First-principles data

VMo2AlC2 (P63/mmc); DFT-r2SCAN; room-temperature resistivity 32.4 μΩ·cm
tetragonal CdSc2ZrO (P4/mmm); DFT-PBEsol; room-temperature resistivity 24.1 μΩ·cm